[r2SCAN+rVV10] SnSiSSe in SnS-type monolayer form, Si and Se up, Sn and S down, relaxed from a polar start (remark: not checked against measurements; another form is lower than the polar one): shortest Sn–S bond length for 5-coordinate Sn = 2.61 angstrom, largest Sn-S separation within the 5-atom coordination shell of Sn = 3.48 angstrom, Sn–Se bond length for Sn in 5-fold coordination = 2.72 angstrom, Si–S bond length for Si in 3-fold coordination = 2.29 angstrom, Si–Se bond length for Si in 3-fold coordination = 2.49 angstrom